DFT results

LiBiO2 (Pccm)
functional: r2SCAN
density-of-states mass of the electrons: 0.70 mₑ
electron mass in the lightest direction: 0.18 mₑ
electron mass in the heaviest direction: 1.95 mₑ
electrons' distance to the next band at their edge: 0.20 eV
density-of-states mass of the holes: 2.38 mₑ
hole mass in the lightest direction: 0.47 mₑ

coesite (SiO2) (C2/c)
functional: r2SCAN
density-of-states mass of the electrons: 0.48 mₑ
electron mass in the lightest direction: 0.48 mₑ
electron mass in the heaviest direction: 0.49 mₑ
electrons' distance to the next band at their edge: 2.63 eV
density-of-states mass of the holes: 4.30 mₑ
hole mass in the lightest direction: 2.34 mₑ
measured: SiO2 (amorphous): electron mass = 0.5 m_e (film, tunnelling effective mass, thermally grown thin oxide, Fowler-Nordheim tunnelling)

Ba4HfSn3O12 (Im-3m)
functional: r2SCAN
density-of-states mass of the electrons: 0.31 mₑ
electron mass in the lightest direction: 0.32 mₑ
electron mass in the heaviest direction: 0.32 mₑ
electrons' distance to the next band at their edge: 2.35 eV
density-of-states mass of the holes: 6.52 mₑ
hole mass in the lightest direction: 2.01 mₑ

Zn2GeSe4 (I-42m)
functional: r2SCAN
density-of-states mass of the electrons: 0.94 mₑ
electron mass in the lightest direction: 0.42 mₑ
electron mass in the heaviest direction: 0.74 mₑ
electrons' distance to the next band at their edge: 1.32 eV
density-of-states mass of the holes in r2SCAN: 4.52 mₑ
hole mass in the lightest direction: 0.80 mₑ

orthorhombic CaZrO3 (Pnma)
functional: r2SCAN
density-of-states mass of the electrons: 0.95 mₑ
electron mass in the lightest direction: 0.82 mₑ
electron mass in the heaviest direction: 1.27 mₑ
electrons' distance to the next band at their edge: 0.15 eV
density-of-states mass of the holes: 3.94 mₑ
hole mass in the lightest direction: 1.37 mₑ

Ag2IrNbS4 (R3m)
functional: r2SCAN+rVV10
density-of-states mass of the electrons: 1.58 mₑ
electron mass in the lightest direction: 0.28 mₑ
electron mass in the heaviest direction: 0.49 mₑ
electrons' distance to the next band at their edge: 1.47 eV
density-of-states mass of the holes: 1.71 mₑ
hole mass in the lightest direction: 0.41 mₑ

CuFeS2 (I-42d)
functional: r2SCAN+rVV10
density-of-states mass of the electrons: 1.80 mₑ
electron mass in the lightest direction: 1.27 mₑ
electron mass in the heaviest direction: 1.78 mₑ
electrons' distance to the next band at their edge: 0.28 eV
density-of-states mass of the holes: 1.85 mₑ
hole mass in the lightest direction: 0.79 mₑ

TlNbS3 (Pnma)
functional: r2SCAN+rVV10
density-of-states mass of the electrons: 1.60 mₑ
electron mass in the lightest direction: 0.40 mₑ
electron mass in the heaviest direction: 2.47 mₑ
electrons' distance to the next band at their edge: 0.19 eV
density-of-states mass of the holes: 1.79 mₑ
hole mass in the lightest direction: 1.11 mₑ